Simulation summary

Task: estimate the HSE06 result for Ag$_2$Se (P4/nmm).
Answer: theoretical E$_g$ (direct) 2.63 eV, density ρ 6.14 g/cm^3 and energy above the convex hull of competing phases -47 meV atom⁻¹
Experiment gives Ag2Se (orthorhombic, P212121) a band gap of 0.15 eV. Experiment gives Ag2Se (α, orthorhombic, P212121) a density of 8.25 g/cm³ (pycnometric).

Q: What does HSE06 give for LiBeBi (P6$_3$mc)?
A: The theoretical E$_g$ (direct) is 1.30 eV.

Q: What does r2SCAN+U give for FeZrO$_4$ (P1)?
A: The theoretical E$_g$ (direct) is 0.89 eV.

Task: estimate the HSE06 result for GaAsSe (Pm).
Answer: theoretical E$_g$ (direct) 1.80 eV

Task: estimate the HSE06+D3 result for V$_2$OCl$_4$ (C2/m).
Answer: theoretical E$_g$ (direct) 2.78 eV and density ρ 3.16 g/cm^3

Task: estimate the HSE06 result for CaLaThB$_3$N$_6$ (P$\bar{1}$).
Answer: theoretical E$_g$ (direct) 3.54 eV

Task: estimate the HSE06 result for Al$_4$GeO$_8$ (C2/m).
Answer: theoretical E$_g$ (direct) 6.05 eV, density ρ 4.00 g/cm^3 and energy above the convex hull of competing phases 13 meV atom⁻¹
Experimentally, Al4GeO8 (phase not stated) has a density of 3.63 g/cm³.

Task: estimate the r2SCAN+rVV10 result for PtMoS$_4$ (P312).
Answer: theoretical E$_g$ (direct) 0.81 eV

Task: estimate the r2SCAN result for CdZnGeO$_3$ (P2$_1$/c).
Answer: theoretical E$_g$ (direct) 2.25 eV

Task: estimate the r2SCAN+U result for Fe$_2$MoO$_6$ (Pbcn).
Answer: theoretical E$_g$ (direct) 2.61 eV

Q: What does r2SCAN give for MnSc$_2$AlO$_6$ (P$\bar{6}$m2)?
A: The theoretical E$_g$ (direct) is 1.04 eV.

Task: estimate the HSE06 result for CuCr$_2$S$_3$Br (R$\bar{3}$m).
Answer: theoretical E$_g$ (direct) 1.72 eV

Task: estimate the HSE06 result for MnTcO$_3$ (R32).
Answer: theoretical E$_g$ (direct) 2.67 eV, density ρ 5.96 g/cm^3 and energy above the convex hull of competing phases 39 meV atom⁻¹

Task: estimate the HSE06 result for BaBe$_2$N$_2$ (I4/mcm).
Answer: theoretical E$_g$ (direct) 2.38 eV

Q: What does HSE06 give for MnO (P4$_2$/mnm)?
A: The theoretical E$_g$ (direct) is 2.05 eV, the density ρ is 4.25 g/cm^3 and the energy above the convex hull of competing phases is 25 meV atom⁻¹.
When MnO (rock salt, Fm-3m) is measured, the density is 5.365 g/cm³ (298 K, X-ray).

Q: What does r2SCAN give for Sc$_3$GaN$_4$ (Pmn2$_1$)?
A: The theoretical E$_g$ (direct) is 0.53 eV.

Task: estimate the HSEsol result for LiCu3SiTe4 (P2221).
Answer: theoretical E$_g$ (direct) 0.43 eV and density ρ 5.84 g/cm^3

Q: What does HSE06 give for InOF (Pmmn)?
A: The theoretical E$_g$ (direct) is 3.34 eV.

Q: What does HSE06 give for Cs4SiTe4 (P-43m)?
A: The theoretical E$_g$ (direct) is 2.51 eV.

Q: What does HSE06 give for K$_4$CuSb$_3$ (P2$_1$)?
A: The theoretical E$_g$ (direct) is 1.25 eV and the theoretical SOC-corrected band gap is 1.17 eV.

Task: estimate the HSE06 result for MgBO$_2$F (P2$_1$/c).
Answer: theoretical E$_g$ (direct) 9.08 eV

Task: estimate the r2SCAN result for CdSc$_2$S$_4$ (Imma).
Answer: theoretical E$_g$ (direct) 1.71 eV
Experiment gives CdSc2S4 (spinel, Fd-3m) an optical gap of 2.3 eV (optical absorption).

Q: What does r2SCAN+U give for Ga2Mo3O12 (Pbcn) (no spin)?
A: The theoretical E$_g$ (direct) is 4.32 eV.

Task: estimate the r2SCAN result for BaWF8 (P-42m).
Answer: theoretical E$_g$ (direct) 3.90 eV